DFT results

Crystal & Symmetry & System & Functional & Remark & Result \\
\hline
MgSc2Al9 & P4/mmm & neutral Sc-on-Mg antisite, 48-atom cell & r²SCAN & - & electronic density of states near the Fermi level (within about 0.4 eV) 0.341 states/eV per atom \\
(10-11) rhombohedral Al$_{4}$CuNi$_{2}$ surface & R-3m, #166 & t$_{film}$ = 10.4 Å & rev-vdW-DF2 & - & electronic density of states near the Fermi level (within about 0.2 eV) 0.466 states/eV per atom \\
cubic BN & - & F$_{N}$, site fraction 1/16 & GGA-PBEsol & - & reflectivity at 589 nm 22.98 %; refractive index at a wavelength of 589 nm 1.266; imaginary refractive index (589 nm) 1.200; refractive index at a wavelength of 193 nm 2.353; imaginary refractive index (193 nm) 0.073 \\
monoclinic AsCrSb$_{4}$Zr$_{10}$ & C2, #5 & neutral V$_{Zr}$ (6-fold site), 32-atom host supercell & r²SCAN & doubtful: the average over energy may be far from the value at the Fermi level itself, and can even change the other way & electronic density of states near the Fermi level (within about 0.4 eV) 0.754 states/eV per atom \\
rhombohedral Al$_{4}$C$_{5}$Zr$_{2}$ & R-3m, #166 & B$_{C}$ (next to 5 Al), site fraction 1/15 & LDA & doubtful: it includes the strain energy of another functional's geometry & substitutional energy 2.17 eV \\
BaPdGe3 & I4mm & (100) surface, 9.1 Å film & HSE & - & calculated bandgap 0.00 eV \\
(010) monoclinic S$_{2}$SnSr surface & P2$_{1}$/m, #11 & t$_{film}$ = 10.4 Å & r²SCAN & - & IP 3.84 eV \\
monoclinic CoNiRh$_{8}$ & P2/m, #10 & - & OFR2 & - & magnetic moment 0.29 μB/atom \\
tetragonal GaMgPd$_{2}$Sr & I-4m2, #119 & neutral V$_{Pd}$, 25 atoms per supercell, pure elements as reference & LDA & doubtful: it includes the strain energy of another functional's geometry & formation energy 1.58 eV \\
FeIr5 & Cmmm & neutral Ir vacancy (site 1 of 3), 48-atom cell & r²SCAN & - & mean outward displacement of first-shell atoms from the defect site -0.026 Å; maximum displacement of a host atom from its unrelaxed position 0.065 Å \\
monoclinic ordered Mo$_{0.5}$W$_{1.5}$S$_{3}$ & Pm, #6 & - & r²SCAN & - & formation energy -0.66 eV/atom \\
(10-10) hexagonal Au$_{2}$U surface & P6/mmm, #191 & t$_{film}$ = 12.4 Å & GGA-PBEsol & not the ground state & electronic density of states near the Fermi level (within about 0.2 eV) 1.859 states/eV per atom; spin polarisation near the Fermi level 73.89 %; maximum spin magnetic moment on a single atom 2.475 μB \\